| Crystal | Space group | System | Method | Remark | Result | experiment |
|---|---|---|---|---|---|---|
| PtVSi | - | slab cut parallel to the (110) plane, thickness ≈ 8 Å, indices referred to the ordered cell, Pb substituted for the outermost Si | WC | doubtful: the gap is so narrow that the bands may be crossed or inverted | computed VBM–CBM gap 0.02 eV | - |
| hexagonal MoTiS₄ | P-6m2 | neutral Ti-on-Mo antisite defect (TiMo), 24 atoms per supercell | r²SCAN+D3(BJ) | - | mean radial shift ⟨Δr⟩ of the defect's first neighbours (negative if inward) -0.001 Å; greatest distance moved by any host atom 0.017 Å | - |
| Cd2SnSe3 | P-3m1 | Sb substituting for Sn, 1 in 4 | PBE | - | cell length a 4.149 Å; c-axis lattice parameter 10.04 Å; average distance from the dopant site to its 6 nearest neighbors 2.933 Å; volume change per atom 0.032 % | - |
| monoclinic Ga₃In₃As₅Sb | Cm | - | PBEsol | - | computed highest occupied to lowest unoccupied eigenvalue gap 0.000 eV | - |
| monoclinic Sn₂HfS₆ | C2/m | freestanding sheet, 1 monolayer | PBE+D3(BJ) | - | cleavage energy E_cl 0.33 J/m^2 | - |
| cubic NbTaTl₆Se₈ | P-43m | - | r²SCAN+rVV10 | - | computed VBM–CBM gap 2.15 eV | - |
| tetragonal TiS₂ (titanium(IV) sulfide) | I-42d | (110) slab, 9.6 Å thick | PBE | doubtful: the cells may differ in a second way, such as a distortion that only some of them made, so their differences needn't come from the stated change | computed VBM–CBM gap 1.23 eV | bulk TiS2 (CdI2 type, P-3m1): band gap 0.3 eV (single crystal) |
| hexagonal RhHfGe | P-62m | - | LDA | doubtful: it includes the strain energy of another functional's geometry | formation energy per atom -0.91 eV per atom | - |
| Ga4Se3S | P3m1 | C substituting for Ga (site 4 of 4), under +2% of biaxial strain in the (0001) plane, 1 in 16 | PBE+D3(BJ) | - | cell length a 3.813 Å; c-axis lattice parameter 15.29 Å; average distance from the dopant site to its 4 nearest neighbors 2.114 Å; volume change per atom -1.669 % | - |
| Ta3CN2 | P-6m2 | neutral N vacancy, 24-atom cell, from the pure elements | revPBE | doubtful: it includes the strain energy of another functional's geometry | formation energy E_f 3.89 eV | - |
| orthorhombic NbTi₂CN₂ | Immm | (001) slab, 13.7 Å thick | PBE | - | work function 3.08 eV | - |
| FeB-type TiSi | Pnma | (001) surface, 4.9 Å film | PBE | doubtful: it includes the strain energy of another functional's geometry | E_surf 2.34 J/m^2 | - |
| monoclinic Al₂InN₃ | Cm | neutral Al monovacancy (VAl) (site 2 of 4), 36 atoms per supercell | PBEsol+D3 | - | net spin magnetic moment per cell 3 μ_B; max. atomic spin moment m_s 0.645 μ_B | - |
| tetragonal Hf₄N₃ | I4/mmm | (100) slab, 4.5 Å thick | PBEsol | - | near-Fermi-level density of states (DOS, window half-width ≈ 0.2 eV) 0.374 states/eV per atom | - |
| ThCr2Si2-type Cu₂BaS₂ | - | - | PBE | doubtful: it includes the strain energy of another functional's geometry | formation energy per atom -0.93 eV per atom | - |
| Na2MnCl4 | Pbam | (010) surface, 11.8 Å film | CHGNet 0.3.0 (machine-learned potential) | - | E_surf 0.18 J/m^2 | - |